With r²SCAN on r²SCAN+rVV10 geometries, we obtain for a free-standing (111) film of 5 cation layers cut from cubic (fluorite, Fm-3m) CeO2 (with 5 H2O taken up on each face per 51 Å² cell) (remark: not checked against measurements) an energy relative to the bulk cubic (fluorite, Fm-3m) phase and free H2O at 0 K of -98.4 meV per cation.